Compound	Space group	System	Theory	Remark	Harmonic average of the effective mass of holes over crystal directions [mₑ]
HfGeO4	P-4m2	on the lattice of HfVO4	PBE	doubtful	2.052
ordered MoS0.25Se1.75	Pm, no. 6	-	GFN1-xTB (tight binding)	doubtful: it relaxed to a cell whose proportions differ from the given one's by over 8%	1.250